Calculated properties

DD-RSH-CAM predicts that an interstitial aluminum atom in orthorhombic Si₂ON₂ (Cmc2₁) (remark: the guest may have taken a host atom's site) has a distance from the Al atom to its nearest neighbour, O (charge 0) of 1.71 Å and a distance from the Al atom to its nearest neighbour, O (charge -1) of 1.72 Å.

DD-RSH-CAM gives aluminum incorporated on the lead sublattice in tetragonal TiPbO₃ a distance from the Al atom to its nearest neighbour, O (charge +1) of 1.78 Å, a displacement of the Al atom from the lattice site (charge +1) of 1.32 Å, a distance from the Al atom to its nearest neighbour, O (charge 0) of 1.78 Å and a displacement of the Al atom from the lattice site (charge 0) of 1.34 Å.

r2SCAN gives Al on Zn's site in ZnInGaO4 (R3m) a distance from the Al atom to its nearest neighbour, O (charge +1) of 1.82 Å and a displacement of the Al atom from the lattice site (charge +1) of 0.07 Å.

HSE06 gives interstitial Al in HfO2 (Pca21) a distance from the Al atom to its nearest neighbour, O (charge +3) of 1.81 Å, a distance from the Al atom to its nearest neighbour, O (charge +1) of 1.79 Å and a distance from the Al atom to its nearest neighbour, O (charge -1) of 1.83 Å.

r2SCAN predicts that aluminum incorporated on the titanium sublattice in tetragonal TiBaO₃ (P4mm) (remark: the perfect host is probably unstable at 0 K) has a distance from the Al atom to its nearest neighbour, O (charge +1) of 1.80 Å, a displacement of the Al atom from the lattice site (charge +1) of 0.46 Å, a distance from the Al atom to its nearest neighbour, O (charge 0) of 1.92 Å and a displacement of the Al atom from the lattice site (charge 0) of 0.19 Å.

HSE06 predicts that Al on Pb's site in PbZrO3 (Pbam) (on the 4h site with 8 O neighbours at a mean 2.73 Å) has a distance from the Al atom to its nearest neighbour, O (charge +1) of 1.82 Å, a displacement of the Al atom from the lattice site (charge +1) of 0.63 Å, a distance from the Al atom to its nearest neighbour, O (charge 0) of 1.80 Å, a displacement of the Al atom from the lattice site (charge 0) of 0.70 Å, a distance from the Al atom to its nearest neighbour, O (charge -1) of 1.89 Å and a displacement of the Al atom from the lattice site (charge -1) of 0.88 Å.

DD-RSH-CAM predicts that Al on Y's site in cubic Y2O3 (Ia-3) (on the 8a site with 6 O neighbours at a mean 2.28 Å) (remark: this charge state isn't settled) has a distance from the Al atom to its nearest neighbour, O (charge +4) of 1.73 Å, a displacement of the Al atom from the lattice site (charge +4) of 0.78 Å, a distance from the Al atom to its nearest neighbour, O (charge +3) of 1.76 Å, a displacement of the Al atom from the lattice site (charge +3) of 0.66 Å, a distance from the Al atom to its nearest neighbour, O (charge +2) of 1.77 Å and a displacement of the Al atom from the lattice site (charge +2) of 0.64 Å.

DD-RSH-CAM gives an interstitial aluminum atom in rhombohedral TiZrPb₂O₆ (R3m) (remark: this charge state isn't settled) a distance from the Al atom to its nearest neighbour, O (charge +3) of 1.80 Å, a distance from the Al atom to its nearest neighbour, O (charge +2) of 1.79 Å and a distance from the Al atom to its nearest neighbour, O (charge +1) of 1.83 Å.